Crystal; Space group; System; Theory; Remark; Result
VCoSi; F-43m; -; AM05; -; "hole mass (harmonic mean over directions) 0.676 m_e; shear modulus (Hill average) 108.5 GPa; Young's modulus (Hill average) 276.5 GPa; elastic constant C11 347.1 GPa; elastic constant C12 132.6 GPa"
K2SnBr6; P21/c; -1% biaxial strain in the (001) plane; r²SCAN+rVV10; doubtful; hole mass (harmonic mean over directions) 3.522 m_e